Relaxed structures from a DFT study of the reaction O-Ga(NMe2)2* + NH3 → O-Ga(NH2)(NMe2)* + HNMe2 (co-reactant's ligand exchange; following O-H* + Ga(NMe2)3 → O-Ga(NMe2)2* + HNMe2; the grafted Ga is bonded to one O and one OH of the surface) on α-cristobalite SiO2(101) with 4.9 single silanols per nm²

They can include metastable forms, forms that only their symmetry keeps from distorting, and reference structures, such as a clean host or a free molecule. Many lattices were held, and may come from another functional. Learned potentials proposed many of the starting structures, and made any amorphous part.

A slab (4 C, 1 Ga, 30 H, 3 N, 64 O and 32 Si atoms), relaxed in r2SCAN+rVV10 with the first 40 atoms held:
134
Lattice="12.8567 0 0 -2.0524 12.6918 0 0 0 25" pbc="T T F"
H 7.08 2.814 6
H 3.353 5.987 6
H -0.375 9.16 6
H 8.755 12.333 6
H 1.73 0.184 6.474
H 10.859 3.357 6.474
H 7.132 6.53 6.474
H 3.405 9.703 6.474
O 5.86 1.102 7.332
O 2.133 4.275 7.332
O 11.262 7.448 7.332
O 7.535 10.621 7.332
Si 6.589 2.542 7.355
Si 2.862 5.715 7.355
Si -0.866 8.888 7.355
Si 8.264 12.061 7.355
Si 2.254 0.295 7.843
O 9.267 0.518 7.774
Si 11.383 3.467 7.843
O 5.539 3.691 7.774
Si 7.656 6.64 7.843
O 1.812 6.864 7.774
Si 3.929 9.813 7.843
O 10.941 10.037 7.774
O 0 2.816 7.898
O 9.129 5.989 7.898
O 5.402 9.162 7.898
O 1.675 12.335 7.898
Si 5.232 0.017 8.345
O 2.383 1.84 8.29
Si 1.505 3.19 8.345
O 11.512 5.013 8.29
Si 10.634 6.363 8.345
O 7.785 8.186 8.29
Si 6.907 9.536 8.345
O 4.058 11.358 8.29
O 7.806 2.577 8.414
O 4.078 5.75 8.414
O 0.351 8.923 8.414
O 9.481 12.096 8.414
Si 9.106 1.72 8.853
O 10.408 2.678 8.863
Si 5.377 4.886 8.851
O 6.678 5.846 8.868
Si 1.655 8.071 8.857
O 2.958 9.02 8.866
Si 10.776 11.24 8.852
O -0.772 12.189 8.867
O 5.293 0.643 9.824
O 1.521 3.851 9.813
O 10.666 7.004 9.825
O 6.89 10.167 9.831
O 5.171 4.257 10.329
O 8.925 1.156 10.352
O 1.484 7.551 10.387
O 10.54 10.688 10.353
O 0.057 2.18 11.219
Si 0.838 3.6 11.244
O 9.13 5.389 11.218
O 1.758 11.691 11.241
Si 4.623 0.408 11.267
Si 9.959 6.78 11.251
O 5.435 8.577 11.335
Si 6.229 9.999 11.296
O 3.567 1.622 11.503
O -0.176 4.812 11.578
O 8.97 8.013 11.566
O 5.252 11.228 11.627
Si 9.366 1.399 11.892
Si 5.622 4.491 11.866
Si 1.894 7.759 11.939
Si 11.029 10.896 11.882
O -0.352 10.282 12.069
O 10.841 0.792 12.163
O 9.515 2.981 12.224
O 7.103 3.922 12.152
O 5.7 6.071 12.159
O 3.366 7.187 12.279
O -1.702 12.46 12.282
O 5.733 0.459 12.427
Si 12.388 1.158 12.374
O 2.007 3.617 12.363
Si 8.647 4.332 12.356
O 11.101 6.766 12.402
Si 4.952 7.472 12.416
O 1.964 9.312 12.414
O 7.427 9.997 12.387
Si 1.161 10.737 12.41
Si 3.309 2.704 12.673
Si -0.422 5.914 12.74
Si 8.727 9.116 12.732
O 8.306 0.679 12.849
O 4.577 3.702 12.832
O 0.83 6.936 12.849
O 10.006 10.102 12.856
Si 5.022 12.292 12.867
O -0.207 1.873 13.824
O 8.872 5.028 13.82
O 1.309 11.527 13.811
O 5.276 7.971 13.93
H 3.074 0.911 13.957
O 2.916 1.87 14.029
H 0.722 1.864 14.105
H 9.783 4.994 14.148
H 6.204 8.18 14.125
O 8.375 8.343 14.129
H -0.468 4.228 14.21
O -0.736 5.156 14.15
H 8.682 7.431 14.21
H 2.954 9.04 14.251
O 4.846 11.592 14.264
H 4.057 10.221 14.656
N 3.261 9.614 15.033
H 4.727 1.397 15.332
H -0.917 11.511 15.394
H 4.004 12.151 15.447
Ga 1.891 10.969 15.462
H 3.623 8.982 15.738
H -1.251 9.81 15.759
C -0.844 10.748 16.174
N 3.238 12.256 16.199
C 4.909 0.98 16.319
N 0.527 10.612 16.638
H 5.72 1.543 16.793
H 4.004 1.081 16.923
H -1.5 11.053 17.002
H 0.348 8.568 17.233
H 4.129 10.728 17.357
C 3.754 11.746 17.481
C 0.668 9.554 17.616
H 4.582 12.371 17.828
H 1.707 9.459 17.95
H 2.961 11.75 18.233
H 0.059 9.763 18.509

A slab (4 C, 1 Ga, 30 H, 3 N, 64 O and 32 Si atoms), relaxed in r2SCAN+rVV10 with the first 40 atoms held:
134
Lattice="12.8567 0 0 -2.0524 12.6918 0 0 0 25" pbc="T T F"
H 7.08 2.814 6
H 3.353 5.987 6
H -0.375 9.16 6
H 8.755 12.333 6
H 1.73 0.184 6.474
H 10.859 3.357 6.474
H 7.132 6.53 6.474
H 3.405 9.703 6.474
O 5.86 1.102 7.332
O 2.133 4.275 7.332
O 11.262 7.448 7.332
O 7.535 10.621 7.332
Si 6.589 2.542 7.355
Si 2.862 5.715 7.355
Si -0.866 8.888 7.355
Si 8.264 12.061 7.355
Si 2.254 0.295 7.843
O 9.267 0.518 7.774
Si 11.383 3.467 7.843
O 5.539 3.691 7.774
Si 7.656 6.64 7.843
O 1.812 6.864 7.774
Si 3.929 9.813 7.843
O 10.941 10.037 7.774
O 0 2.816 7.898
O 9.129 5.989 7.898
O 5.402 9.162 7.898
O 1.675 12.335 7.898
Si 5.232 0.017 8.345
O 2.383 1.84 8.29
Si 1.505 3.19 8.345
O 11.512 5.013 8.29
Si 10.634 6.363 8.345
O 7.785 8.186 8.29
Si 6.907 9.536 8.345
O 4.058 11.358 8.29
O 7.806 2.577 8.414
O 4.078 5.75 8.414
O 0.351 8.923 8.414
O 9.481 12.096 8.414
Si 9.109 1.722 8.847
Si 10.775 11.239 8.848
O 10.409 2.68 8.864
Si 5.377 4.888 8.853
O 6.679 5.846 8.868
Si 1.65 8.069 8.86
O 2.958 9.016 8.867
O -0.773 12.188 8.868
O 5.314 0.633 9.827
O 1.537 3.82 9.832
O 10.674 7.005 9.823
O 6.877 10.162 9.839
O 8.941 1.151 10.345
O 5.177 4.281 10.339
O 10.512 10.674 10.336
O 1.448 7.542 10.379
O 0.085 2.128 11.224
O 9.162 5.352 11.193
Si 9.978 6.75 11.249
O 1.782 11.631 11.194
Si 4.627 0.352 11.253
Si 0.875 3.542 11.271
O 5.47 8.522 11.331
Si 6.248 9.95 11.314
O 3.574 1.563 11.502
O -0.137 4.748 11.628
O 8.971 7.961 11.584
O 5.255 11.155 11.713
Si 9.402 1.392 11.878
Si 5.645 4.478 11.877
Si 1.899 7.727 11.926
Si 11.045 10.844 11.853
O -0.339 10.207 11.964
O 7.13 3.898 12.128
O 10.862 0.756 12.156
O 9.553 2.966 12.229
O 5.725 6.046 12.239
O 3.367 7.101 12.16
Si 8.672 4.312 12.342
O -1.676 12.402 12.275
O 5.728 0.395 12.428
Si 12.415 1.099 12.37
O 2.031 3.512 12.409
O 11.125 6.724 12.392
Si 4.924 7.437 12.406
O 1.995 9.272 12.404
O 7.449 9.951 12.399
Si 1.163 10.673 12.357
Si 3.365 2.633 12.694
Si 8.751 9.069 12.747
O 8.322 0.682 12.821
O 4.613 3.654 12.827
Si -0.399 5.882 12.755
O 10.031 10.056 12.837
O 0.849 6.904 12.851
Si 5.048 12.308 12.859
O 1.242 11.478 13.748
O -0.185 1.796 13.831
O 8.887 5.023 13.801
H 3.11 0.794 13.873
O 5.111 7.995 13.921
H 0.746 1.814 14.099
O 3.091 1.756 14.058
H 9.796 4.992 14.135
O -0.731 5.158 14.18
H 8.672 7.386 14.217
H 6.002 8.26 14.188
O 8.437 8.321 14.16
H -0.447 4.24 14.269
O 4.976 11.772 14.356
H 4.358 11.029 14.709
H 3.489 9.148 14.808
H -1.485 9.432 15.078
H -1.187 11.155 15.316
N 3.384 9.973 15.392
Ga 1.66 10.714 15.399
H 4.297 0.486 15.554
C -1.118 10.177 15.802
H 0.072 7.789 15.993
H 2.013 0.421 16.165
N 0.238 9.902 16.241
H 3.731 9.705 16.308
N 1.984 12.541 16.308
C 0.373 8.547 16.737
H 11.039 10.174 16.652
H 4.017 12.241 16.753
C 2.794 0.362 16.923
H 1.408 8.337 17.022
H 2.955 1.356 17.349
C 3.099 12.509 17.275
H -0.256 8.391 17.627
H 0.422 12.354 17.696
H 5.275 0.795 17.751
H 2.879 11.768 18.047

A slab (4 C, 1 Ga, 30 H, 3 N, 64 O and 32 Si atoms), relaxed in r2SCAN+rVV10 with the first 40 atoms held:
134
Lattice="12.8567 0 0 -2.0524 12.6918 0 0 0 25" pbc="T T F"
H 7.08 2.814 6
H 3.353 5.987 6
H -0.375 9.16 6
H 8.755 12.333 6
H 1.73 0.184 6.474
H 10.859 3.357 6.474
H 7.132 6.53 6.474
H 3.405 9.703 6.474
O 5.86 1.102 7.332
O 2.133 4.275 7.332
O 11.262 7.448 7.332
O 7.535 10.621 7.332
Si 6.589 2.542 7.355
Si 2.862 5.715 7.355
Si -0.866 8.888 7.355
Si 8.264 12.061 7.355
Si 2.254 0.295 7.843
O 9.267 0.518 7.774
Si 11.383 3.467 7.843
O 5.539 3.691 7.774
Si 7.656 6.64 7.843
O 1.812 6.864 7.774
Si 3.929 9.813 7.843
O 10.941 10.037 7.774
O 0 2.816 7.898
O 9.129 5.989 7.898
O 5.402 9.162 7.898
O 1.675 12.335 7.898
Si 5.232 0.017 8.345
O 2.383 1.84 8.29
Si 1.505 3.19 8.345
O 11.512 5.013 8.29
Si 10.634 6.363 8.345
O 7.785 8.186 8.29
Si 6.907 9.536 8.345
O 4.058 11.358 8.29
O 7.806 2.577 8.414
O 4.078 5.75 8.414
O 0.351 8.923 8.414
O 9.481 12.096 8.414
Si 10.774 11.236 8.847
Si 9.108 1.72 8.853
O 10.408 2.677 8.865
Si 5.38 4.895 8.851
O 6.683 5.849 8.865
Si 1.65 8.066 8.857
O 2.956 9.018 8.865
O -0.776 12.188 8.869
O 5.244 0.649 9.835
O 1.525 3.808 9.833
O 10.679 7.008 9.821
O 6.936 10.182 9.822
O 10.505 10.641 10.323
O 8.932 1.147 10.355
O 5.202 4.335 10.357
O 1.461 7.499 10.359
O 9.252 5.3 11.205
O 5.491 8.495 11.215
O 1.752 11.655 11.221
Si 4.586 0.376 11.288
O 0.086 2.138 11.285
Si 0.876 3.552 11.284
Si 10.011 6.731 11.255
Si 6.277 9.912 11.262
O -0.142 4.763 11.618
O 8.963 7.911 11.592
O 5.253 11.105 11.624
O 3.581 1.592 11.66
Si 11.054 10.798 11.834
Si 9.423 1.341 11.888
Si 5.693 4.545 11.886
Si 1.932 7.713 11.896
O -0.337 10.148 11.943
O 10.887 0.714 12.134
O 7.168 3.937 12.126
O 3.41 7.099 12.129
O 9.539 2.903 12.287
O 5.794 6.106 12.29
O 2.039 9.267 12.305
O -1.664 12.353 12.25
O 5.764 0.39 12.407
Si 12.446 1.059 12.398
O 2.049 3.584 12.397
Si 8.719 4.29 12.363
O 11.16 6.754 12.395
Si 4.952 7.482 12.367
O 7.441 9.918 12.386
Si 1.16 10.636 12.355
Si 8.748 9.034 12.74
O 8.356 0.569 12.829
Si 3.388 2.756 12.772
O 4.658 3.749 12.836
Si -0.37 5.898 12.751
O 0.896 6.896 12.84
O 10.034 10.015 12.829
Si 5.05 12.244 12.755
O 1.241 11.371 13.749
O 8.947 5.01 13.813
O 5.16 8.211 13.818
O -0.099 1.687 13.862
H 9.858 4.975 14.144
O -0.721 5.183 14.176
H 6.067 8.194 14.158
O 8.399 8.303 14.155
H 4.842 10.577 14.225
O 4.847 11.545 14.219
O 3.237 2.139 14.272
H 8.693 7.387 14.252
H 2.471 1.558 14.438
H -0.288 4.34 14.358
H 0.496 1.146 14.45
H 10.988 11.309 14.99
H 2.259 9.206 15.106
H 4.492 1.041 15.292
H 3.347 12.345 15.294
Ga 0.908 11.692 15.509
N 1.442 0.173 15.698
H 0.862 8.278 15.676
N 4.627 0.142 15.763
C -1.817 12.021 15.818
H 10.132 12.637 15.786
C 1.651 8.984 15.989
N 1.123 10.201 16.573
H 4.898 0.3 16.728
H 2.293 8.453 16.709
C 1.501 1.091 16.84
H 2.391 1.723 16.782
H 0.626 1.756 16.837
H -1.837 11.453 16.759
H -0.557 9.304 17.539
C 0.321 9.943 17.745
H 1.505 0.571 17.812
H -0.045 10.876 18.185
H 0.914 9.429 18.519

A slab (4 C, 1 Ga, 30 H, 3 N, 64 O and 32 Si atoms), relaxed in r2SCAN+rVV10 with the first 40 atoms held:
134
Lattice="12.8567 0 0 -2.0524 12.6918 0 0 0 25" pbc="T T F"
H 7.08 2.814 6
H 3.353 5.987 6
H -0.375 9.16 6
H 8.755 12.333 6
H 1.73 0.184 6.474
H 10.859 3.357 6.474
H 7.132 6.53 6.474
H 3.405 9.703 6.474
O 5.86 1.102 7.332
O 2.133 4.275 7.332
O 11.262 7.448 7.332
O 7.535 10.621 7.332
Si 6.589 2.542 7.355
Si 2.862 5.715 7.355
Si -0.866 8.888 7.355
Si 8.264 12.061 7.355
Si 2.254 0.295 7.843
O 9.267 0.518 7.774
Si 11.383 3.467 7.843
O 5.539 3.691 7.774
Si 7.656 6.64 7.843
O 1.812 6.864 7.774
Si 3.929 9.813 7.843
O 10.941 10.037 7.774
O 0 2.816 7.898
O 9.129 5.989 7.898
O 5.402 9.162 7.898
O 1.675 12.335 7.898
Si 5.232 0.017 8.345
O 2.383 1.84 8.29
Si 1.505 3.19 8.345
O 11.512 5.013 8.29
Si 10.634 6.363 8.345
O 7.785 8.186 8.29
Si 6.907 9.536 8.345
O 4.058 11.358 8.29
O 7.806 2.577 8.414
O 4.078 5.75 8.414
O 0.351 8.923 8.414
O 9.481 12.096 8.414
Si 10.774 11.237 8.847
Si 9.107 1.72 8.852
O 10.408 2.676 8.866
Si 5.38 4.895 8.851
O 6.683 5.849 8.865
Si 1.65 8.066 8.857
O 2.956 9.018 8.865
O -0.775 12.188 8.869
O 5.245 0.646 9.836
O 1.533 3.811 9.832
O 10.678 7.006 9.823
O 6.935 10.182 9.823
O 10.507 10.646 10.324
O 8.925 1.146 10.353
O 5.203 4.332 10.356
O 1.458 7.498 10.359
O 9.255 5.296 11.208
O 5.496 8.488 11.212
O 1.765 11.647 11.23
Si 4.593 0.372 11.291
O 0.093 2.13 11.264
Si 0.882 3.544 11.28
Si 10.016 6.726 11.259
Si 6.28 9.905 11.264
O -0.139 4.752 11.615
O 8.971 7.907 11.604
O 5.254 11.096 11.633
O 3.584 1.583 11.663
Si 11.058 10.804 11.835
Si 9.424 1.337 11.883
Si 5.696 4.539 11.885
Si 1.934 7.705 11.896
O -0.334 10.151 11.941
O 10.89 0.708 12.115
O 7.17 3.93 12.125
O 3.413 7.092 12.119
O 9.542 2.898 12.285
O 5.798 6.1 12.29
O 2.036 9.256 12.315
O -1.658 12.359 12.255
O 5.773 0.39 12.407
Si 12.445 1.064 12.385
O 2.05 3.571 12.398
Si 8.722 4.284 12.363
O 11.168 6.745 12.396
Si 4.955 7.476 12.364
O 7.446 9.911 12.387
Si 1.164 10.629 12.359
Si 8.757 9.035 12.746
O 8.365 0.562 12.83
Si 3.391 2.747 12.776
O 4.66 3.743 12.834
Si -0.364 5.884 12.751
O 0.902 6.883 12.841
O 10.038 10.021 12.829
Si 5.056 12.241 12.758
O -0.123 1.715 13.844
O 8.95 4.999 13.816
O 5.158 8.205 13.814
O 1.237 11.354 13.759
H 9.861 4.964 14.145
O -0.711 5.162 14.174
H 6.064 8.192 14.157
O 8.42 8.314 14.169
H 4.802 10.589 14.24
O 4.851 11.555 14.23
O 3.248 2.132 14.275
H -0.309 4.299 14.329
H 8.715 7.4 14.268
H 0.504 1.208 14.433
H 2.479 1.553 14.461
H -1.804 11.393 14.903
H 0.892 8.898 15.013
H 4.53 1.068 15.309
H 3.386 12.369 15.298
Ga 0.948 11.753 15.501
N 1.481 0.261 15.646
N 4.671 0.167 15.776
C -1.743 12.059 15.767
H 10.184 12.642 15.805
C 0.644 8.985 16.074
H -0.443 8.812 16.185
H 1.155 8.165 16.599
N 1.076 10.267 16.597
H 4.953 0.326 16.738
H -1.7 11.44 16.675
C 1.526 1.141 16.82
H 0.635 1.783 16.848
H 2.4 1.798 16.775
H 1.552 0.585 17.771
C 0.801 10.396 18.01
H -0.272 10.306 18.266
H 1.148 11.363 18.392
H 1.326 9.615 18.58

A slab (4 C, 1 Ga, 30 H, 3 N, 64 O and 32 Si atoms), relaxed in r2SCAN+rVV10 with the first 40 atoms held:
134
Lattice="12.8567 0 0 -2.0524 12.6918 0 0 0 25" pbc="T T F"
H 7.08 2.814 6
H 3.353 5.987 6
H -0.375 9.16 6
H 8.755 12.333 6
H 1.73 0.184 6.474
H 10.859 3.357 6.474
H 7.132 6.53 6.474
H 3.405 9.703 6.474
O 5.86 1.102 7.332
O 2.133 4.275 7.332
O 11.262 7.448 7.332
O 7.535 10.621 7.332
Si 6.589 2.542 7.355
Si 2.862 5.715 7.355
Si -0.866 8.888 7.355
Si 8.264 12.061 7.355
Si 2.254 0.295 7.843
O 9.267 0.518 7.774
Si 11.383 3.467 7.843
O 5.539 3.691 7.774
Si 7.656 6.64 7.843
O 1.812 6.864 7.774
Si 3.929 9.813 7.843
O 10.941 10.037 7.774
O 0 2.816 7.898
O 9.129 5.989 7.898
O 5.402 9.162 7.898
O 1.675 12.335 7.898
Si 5.232 0.017 8.345
O 2.383 1.84 8.29
Si 1.505 3.19 8.345
O 11.512 5.013 8.29
Si 10.634 6.363 8.345
O 7.785 8.186 8.29
Si 6.907 9.536 8.345
O 4.058 11.358 8.29
O 7.806 2.577 8.414
O 4.078 5.75 8.414
O 0.351 8.923 8.414
O 9.481 12.096 8.414
Si 9.112 1.724 8.844
Si 10.774 11.237 8.847
O 10.408 2.684 8.864
Si 5.376 4.889 8.859
O 6.679 5.847 8.866
Si 1.649 8.066 8.855
O 2.958 9.015 8.867
O -0.774 12.186 8.868
O 5.256 0.64 9.844
O 1.534 3.856 9.806
O 10.675 7.012 9.82
O 6.928 10.137 9.844
O 8.972 1.148 10.346
O 10.494 10.661 10.327
O 5.187 4.302 10.355
O 1.44 7.505 10.358
O 0.175 2.11 11.211
O 9.189 5.341 11.19
O 1.811 11.591 11.187
Si 4.601 0.337 11.296
Si 0.908 3.556 11.256
Si 9.997 6.743 11.251
O 5.508 8.487 11.335
Si 6.295 9.901 11.304
O -0.159 4.72 11.613
O 8.98 7.946 11.601
O 5.3 11.129 11.636
O 3.58 1.519 11.699
Si 11.073 10.818 11.828
Si 9.484 1.393 11.861
Si 5.663 4.471 11.897
Si 1.913 7.674 11.897
O -0.325 10.143 11.883
O 7.158 3.892 12.115
O 3.389 7.055 12.104
O 10.943 0.777 12.152
O 9.577 2.959 12.238
O -1.627 12.37 12.246
O 2.092 3.606 12.343
Si 8.695 4.307 12.341
O 5.759 6.037 12.296
Si 1.169 10.609 12.322
O 5.773 0.335 12.432
Si 12.513 1.091 12.37
O 11.147 6.722 12.39
Si 4.926 7.414 12.411
O 2.02 9.217 12.365
O 7.467 9.941 12.424
Si -0.39 5.852 12.746
Si 5.117 12.294 12.739
O 8.413 0.628 12.801
Si 3.345 2.681 12.818
O 0.878 6.851 12.838
Si 8.784 9.059 12.761
O 10.064 10.043 12.837
O 4.661 3.642 12.856
O 1.217 11.38 13.699
O -0.066 1.781 13.82
O 8.918 5.014 13.8
O 5.048 8.032 13.917
H 0.875 1.824 14.084
H 9.828 4.972 14.13
O 2.874 2.105 14.237
O -0.743 5.135 14.169
H 5.952 8.151 14.239
O 8.466 8.328 14.183
H -0.388 4.246 14.301
H 8.733 7.402 14.261
O 5.041 11.65 14.252
H -0.554 9.321 14.45
H 5.907 11.576 14.666
H 3.239 1.346 14.854
H 2.847 9.371 15.073
H 3.753 10.719 15.192
H 5.633 0.474 15.519
C -0.683 9.208 15.529
Ga 1.221 11.321 15.513
N 2.97 10.216 15.63
H 11.095 9.081 15.711
H -0.19 8.265 15.833
N 3.602 0.411 16.075
N -0.176 10.366 16.239
C 4.985 0.803 16.333
H 5.058 1.898 16.394
H 3.253 9.923 16.56
H 1.686 0.596 16.928
C 2.71 0.938 17.106
H 2.714 2.036 17.077
H 5.376 0.396 17.281
C -0.321 10.225 17.67
H -1.382 10.129 17.948
H 3.005 0.632 18.121
H 0.191 9.33 18.072
H 0.076 11.099 18.194

A slab (4 C, 1 Ga, 30 H, 3 N, 64 O and 32 Si atoms), relaxed in r2SCAN+rVV10 with the first 40 atoms held:
134
Lattice="12.8567 0 0 -2.0524 12.6918 0 0 0 25" pbc="T T F"
H 7.08 2.814 6
H 3.353 5.987 6
H -0.375 9.16 6
H 8.755 12.333 6
H 1.73 0.184 6.474
H 10.859 3.357 6.474
H 7.132 6.53 6.474
H 3.405 9.703 6.474
O 5.86 1.102 7.332
O 2.133 4.275 7.332
O 11.262 7.448 7.332
O 7.535 10.621 7.332
Si 6.589 2.542 7.355
Si 2.862 5.715 7.355
Si -0.866 8.888 7.355
Si 8.264 12.061 7.355
Si 2.254 0.294 7.843
O 9.266 0.518 7.774
Si 11.383 3.467 7.843
O 5.539 3.691 7.774
Si 7.656 6.64 7.843
O 1.812 6.864 7.774
Si 3.929 9.813 7.843
O 10.942 10.037 7.774
O 0 2.816 7.898
O 9.129 5.989 7.898
O 5.402 9.162 7.898
O 1.675 12.335 7.898
Si 5.232 0.017 8.345
O 2.383 1.84 8.29
Si 1.505 3.19 8.345
O 11.512 5.013 8.29
Si 10.634 6.363 8.345
O 7.785 8.186 8.29
Si 6.907 9.536 8.345
O 4.058 11.358 8.29
O 7.806 2.577 8.414
O 4.078 5.75 8.414
O 0.351 8.923 8.414
O 9.48 12.096 8.414
Si 1.644 8.062 8.842
Si 10.781 11.24 8.844
Si 9.107 1.72 8.859
O 10.408 2.676 8.865
Si 5.378 4.895 8.864
O 6.683 5.849 8.864
O 2.955 9.01 8.869
O -0.774 12.194 8.867
O 5.266 0.697 9.804
O 1.553 3.821 9.83
O 10.683 7.007 9.821
O 6.9 10.103 9.864
O 1.379 7.44 10.306
O 10.567 10.655 10.331
O 8.944 1.156 10.369
O 5.192 4.388 10.389
O 1.823 11.65 11.137
Si 4.602 0.403 11.244
O 0.095 2.143 11.224
O 9.212 5.317 11.193
Si 10.008 6.724 11.247
Si 0.901 3.549 11.276
Si 6.285 9.909 11.344
O 5.472 8.514 11.454
O 3.562 1.578 11.618
O -0.124 4.756 11.612
O 8.985 7.929 11.586
O 5.316 11.149 11.685
Si 1.903 7.647 11.816
Si -1.724 10.857 11.833
Si 9.421 1.369 11.906
Si 5.642 4.552 11.941
O 3.355 6.97 11.986
O -0.256 10.223 11.981
O 10.896 0.765 12.17
O 7.134 3.966 12.152
O 2.102 9.208 12.158
O -1.629 12.414 12.235
O 9.515 2.938 12.291
Si 1.291 10.614 12.282
O 5.779 0.447 12.352
Si 12.46 1.105 12.374
O 2.034 3.536 12.427
Si 8.684 4.318 12.365
O 5.719 6.095 12.443
O 11.147 6.724 12.394
O 7.499 9.921 12.435
Si 4.817 7.44 12.485
Si -0.376 5.88 12.747
Si 8.849 9.065 12.72
Si 3.362 2.673 12.808
O 0.867 6.912 12.826
O 10.105 10.067 12.808
Si 5.037 12.301 12.8
O 8.377 0.595 12.869
O 4.627 3.69 12.85
O 1.532 11.256 13.709
O -0.121 1.77 13.839
O 8.926 5.06 13.805
O 4.791 8.051 13.995
H 0.804 1.729 14.136
H 9.84 5.03 14.127
O 3.06 1.984 14.229
O -0.706 5.165 14.176
H 8.651 7.408 14.215
O 8.677 8.375 14.194
O 4.724 11.646 14.238
H -0.342 4.28 14.309
H 4.069 8.64 14.447
H 1.419 8.792 14.627
H 3.679 1.308 14.676
H 5.936 8.973 14.811
H 5.905 10.64 14.896
Ga 2.943 11.363 14.876
H 7.404 9.74 14.967
N 6.427 9.791 15.253
C 1.935 8.745 15.584
N 3.15 9.568 15.556
H 6.402 1.173 15.733
N 4.508 0.263 15.787
H 2.193 7.694 15.777
H 0.546 12.18 16.197
H 6.357 9.726 16.263
C 5.55 1.07 16.408
H 1.231 9.064 16.367
H 5.166 2.077 16.626
C 3.373 0.083 16.69
H 2.934 1.057 16.948
C 3.764 9.535 16.883
H 4.504 10.335 16.998
H 4.251 8.566 17.08
H 5.912 0.647 17.361
H 1.598 12.279 17.636
H 3.024 9.685 17.684

A slab (2 C, 1 Ga, 23 H, 2 N, 64 O and 32 Si atoms), relaxed in r2SCAN+rVV10 with the first 40 atoms held:
124
Lattice="12.8567 0 0 -2.0524 12.6918 0 0 0 25" pbc="T T F"
H 7.08 2.814 6
H 3.353 5.987 6
H -0.375 9.16 6
H 8.755 12.333 6
H 1.73 0.184 6.474
H 10.859 3.357 6.474
H 7.132 6.53 6.474
H 3.405 9.703 6.474
O 5.86 1.102 7.332
O 2.133 4.275 7.332
O 11.262 7.448 7.332
O 7.535 10.621 7.332
Si 6.589 2.542 7.355
Si 2.862 5.715 7.355
Si -0.866 8.888 7.355
Si 8.264 12.061 7.355
Si 2.254 0.295 7.843
O 9.267 0.518 7.774
Si 11.383 3.467 7.843
O 5.539 3.691 7.774
Si 7.656 6.64 7.843
O 1.812 6.864 7.774
Si 3.929 9.813 7.843
O 10.941 10.037 7.774
O 0 2.816 7.898
O 9.129 5.989 7.898
O 5.402 9.162 7.898
O 1.675 12.335 7.898
Si 5.232 0.017 8.345
O 2.383 1.84 8.29
Si 1.505 3.19 8.345
O 11.512 5.013 8.29
Si 10.634 6.363 8.345
O 7.785 8.186 8.29
Si 6.907 9.536 8.345
O 4.058 11.358 8.29
O 7.806 2.577 8.414
O 4.078 5.75 8.414
O 0.351 8.923 8.414
O 9.481 12.096 8.414
Si 9.107 1.72 8.854
O 10.407 2.676 8.866
Si 5.378 4.894 8.855
O 6.682 5.849 8.864
Si 1.651 8.065 8.853
O 2.955 9.02 8.865
Si 10.779 11.237 8.853
O -0.775 12.192 8.865
O 5.23 0.663 9.827
O 1.52 3.834 9.821
O 10.654 7.006 9.824
O 6.942 10.183 9.82
O 1.463 7.479 10.347
O 10.559 10.651 10.341
O 8.93 1.147 10.361
O 5.191 4.339 10.362
O 0.063 2.174 11.245
O 9.192 5.34 11.232
O 5.459 8.513 11.207
Si 6.257 9.921 11.246
O 1.704 11.714 11.238
Si 4.535 0.438 11.267
Si 0.848 3.595 11.263
Si 9.975 6.76 11.259
O 3.56 1.667 11.626
O -0.176 4.808 11.581
O 8.948 7.964 11.588
O 5.228 11.131 11.562
Si 9.401 1.363 11.898
Si 5.646 4.552 11.904
Si 1.92 7.721 11.884
Si 11.055 10.854 11.872
O -0.337 10.224 12.082
O 10.868 0.769 12.184
O 7.12 3.945 12.162
O 3.393 7.113 12.154
O 2.045 9.288 12.23
O -1.681 12.422 12.237
O 9.482 2.925 12.286
O 5.771 6.121 12.288
O 5.732 0.443 12.378
Si 12.432 1.124 12.39
O 2 3.636 12.392
Si 8.669 4.317 12.384
O 11.126 6.783 12.396
Si 4.937 7.499 12.37
O 7.398 9.951 12.391
Si 1.195 10.664 12.386
Si -0.399 5.924 12.735
Si 8.726 9.085 12.739
Si 5.003 12.275 12.67
O 8.332 0.553 12.827
Si 3.316 2.776 12.801
O 0.864 6.932 12.828
O 9.994 10.08 12.828
O 4.598 3.775 12.851
O -0.148 1.789 13.85
O 8.915 5.016 13.838
O 5.183 8.248 13.807
O 1.407 11.318 13.817
H 6.089 8.183 14.147
O 4.642 11.502 14.104
H 0.775 1.759 14.155
O 2.963 2.112 14.217
H 9.829 4.981 14.16
O -0.744 5.196 14.153
O 8.364 8.357 14.153
H 4.936 10.578 14.182
H -0.328 4.343 14.326
H 8.725 7.473 14.299
H 3.65 1.553 14.726
Ga 2.678 11.552 15.088
H 1.415 8.973 15.176
H 5.681 1.103 15.381
H 2.954 8.12 15.416
N 4.779 0.674 15.567
C 2.249 8.835 15.869
N 2.872 10.109 16.173
H 4.609 0.808 16.559
H 4.776 9.329 16.715
H 1.849 8.373 16.784
C 3.981 9.995 17.093
H 4.431 10.974 17.287
H 3.653 9.584 18.06
